Computed values

With DFT (r2SCAN), we obtain for an extra Zr atom in amorphous HfO2 (charge +3, mean over cells' lowest sites) (remark: this method missed its lab check; a learned potential made the glass; charge or spin leaves the guest in some cells) a d_min(Zr–X), X = any neighbouring atom of 2.04 Å.